Calculated properties

Formula, Symmetry, Method, Iridium electric field gradient (Vzz) [×10²¹ V/m²], EFG asymmetry parameter η at the Ir site, Unsigned quadrupole coupling constant (QCC) of Ir [MHz], Highest-frequency Ir NQR line [MHz]
orthorhombic GaIrNi14, Amm2, r²SCAN, 5.19, 0.28, 102, 51.9